## Ta2C (P-3m1), K diffusion by exchange with a vacancy, replacing tantalum, with a tantalum-site vacancy as its partner
DFT-r2SCAN results
remark: not checked against measurements
binding energy of the solute–vacancy pair (positive values mean binding): 3.09 eV

## RhSi (Pnma), Pt diffusion by exchange with a vacancy, Si-substitutional, in a pair with V_Si, axes chosen so that c > a > b
optB86b-vdW on r2SCAN geometries results
remark: not checked against measurements
binding energy of the solute–vacancy pair (positive values mean binding): 0.43 eV

## TiRu (Pm-3m), Mg diffusion by exchange with a vacancy, replacing titanium, with a titanium-site vacancy as its partner
PBEsol on r2SCAN geometries results
remark: not checked against measurements; may not be converged with the cell's size
binding energy of the solute–vacancy pair (positive values mean binding): -0.36 eV

## AlSc (Pm-3m), Ge diffusion by exchange with a vacancy, starting from Ge_Sc + V_Sc, lowest-energy pair with Ge moved to the Al site
DFT-r2SCAN results
remark: not checked against measurements; the host rearranges differently round the pair and the lone vacancy
binding energy of the solute–vacancy pair (positive values mean binding): 0.62 eV

## AlOs (Pm-3m), Cd diffusion by exchange with a vacancy, replacing osmium, with an osmium-site vacancy as its partner
optB86b-vdW on r2SCAN geometries results
remark: not checked against measurements
binding energy of the solute–vacancy pair (positive values mean binding): 0.26 eV